Calculations on S-substituted InAs (F-43m, 3.12% S occupancy on the As site, 5.6×10²⁰ cm⁻³) (periodically repeated neutral impurity, at the pure host's r2SCAN+rVV10 lattice constants, SOC not included) with TASK on r2SCAN geometries (remark: not checked against measurements; the sampled k-points may miss some valleys) yield a Fermi level above the conduction band edge of 1.274 eV.

With TASK on r2SCAN geometries, we obtain for Zn-site-doped ZnO (P63mc, [Nb]/([Nb]+[Zn]) = 6.25%, N_Nb = 2.6×10²¹ cm⁻³) (non-SOC calculation, ordered array of neutral impurities, host at its undoped r2SCAN lattice constants) (remark: not checked against measurements) a Fermi level above the conduction band edge (undoped host with as many electrons in rigid bands) of 1.711 eV and a density of states at the Fermi level (undoped host with as many electrons in rigid bands) of 3.2e+21 per eV per cm³.

Calculations on InGaZnO4:Ti (R3m) at a doping concentration of 4.9×10²⁰ cm⁻³ (4% of Ga replaced) (crystalline, Ga and Zn in distinct layers, ordered neutral dopants, lattice constants fixed at pristine r2SCAN values, SOC neglected) with LAK on r2SCAN geometries (remark: not checked against measurements) yield a Fermi level above the conduction band edge (undoped host with as many electrons in jellium) of 0.763 eV.

Calculations on zinc-blende SiC (3C, F-43m) with 3.7% Bi substitution on the C sublattice (1.8×10²¹ dopants/cm³) (non-SOC calculation, ordered array of neutral impurities, host at its undoped r2SCAN lattice constants) with HSE06 on r2SCAN geometries (remark: not checked against measurements) yield a Fermi level above the conduction band edge (undoped host with as many electrons in rigid bands) of 0.728 eV and a density of states at the Fermi level (undoped host with as many electrons in rigid bands) of 4.2e+21 per eV per cm³.